Simulation summary

| crystal | space group | functional | result |
|---|---|---|---|
| PtMg2Ca | Cmcm, No. 63 | r2SCAN meta-GGA | lightness (L*) 84; colour parameter a* 0.00; color parameter b* 6; CIELAB chroma 6 |
| Pd3MnLa2As4 | P-4m2, No. 115 | r2SCAN meta-GGA | 4d-projected electron count per Pd site in the occupied bands 9.2; Pd 4d-band center vs. E_F (occupied states) -3.71 eV; 4s-projected electron count per As site in the occupied bands 1.6; As 4s-band center vs. E_F (occupied states) -11.58 eV; 4p-projected electron count per As site in the occupied bands 3.7; As 4p-band center vs. E_F (occupied states) -3.84 eV |
| C6H4KNO3 | P21/c, No. 14 | r²SCAN+rVV10 | electron effective mass m* (in-plane) 16 m0; DOS effective mass m_d* of the conduction band 10 m0; N_c at 300 K 8.5e+20 per cm³; energy separation to the next conduction band 0.00 eV; valence-band hole effective mass 17 m0; in-plane hole effective mass 15 m0 |
| RbBaCrS4 | P21/m | r²SCAN+rVV10 | magnetization M 0.14 μB/atom |
| AlCuLa4 | P21/m, No. 11 | r2SCAN meta-GGA | 5d-projected electron count per La site in the occupied bands 2.4; La 5d-band center vs. E_F (occupied states) -1.28 eV; 4f-projected electron count per La site in the occupied bands 0.1; La 4f-band center vs. E_F (occupied states) -0.98 eV; 3d-projected electron count per Cu site in the occupied bands 9.6; Cu 3d-band center vs. E_F (occupied states) -3.13 eV |
| RuCrCa2O6 | P21/c, No. 14 | r²SCAN+U | Bader partial charge averaged over Ca sites 1.60 e; Bader partial charge averaged over Cr sites 1.92 e; Bader partial charge averaged over Ru sites 2.08 e; Bader partial charge averaged over O sites -1.20 e |
| Sc4SiSeS2 | P2/m, No. 10 | r2SCAN meta-GGA | ratio of absorption cross-section to particle volume for a small sphere suspended in water at wavelengths of 400 to 700 nm 21 μm²/μm³; ratio of absorption cross-section to particle volume for a small sphere suspended in water at wavelengths of 700 to 1350 nm 14 μm²/μm³ |
| ZnHf2Si | P21/m, No. 11 | r2SCAN meta-GGA | interband ε_2 at 3 eV 12; interband ε_2 at 5 eV 9.1 |
| InRh3C | Pm-3m, No. 221 | r2SCAN meta-GGA | interband ε_2 at 3 eV 13; interband ε_2 at 5 eV 9.3 |
| V6CrFe2 | P-3m1 | r2SCAN meta-GGA | magnetic moment at the Cr site -1.12 Bohr magnetons; magnetic moment at the Fe site 2.28 Bohr magnetons |
| ScCoSb | F-43m | r2SCAN meta-GGA | C11 182 GPa; C12 49.8 GPa; C44 57.9 GPa |
| In2CdI2Cl2 | C2/m, No. 12 | r²SCAN+rVV10 | absolute value of the nuclear quadrupole coupling constant of chlorine 11.4 MHz; max. NQR freq. (Cl) 5.71 MHz |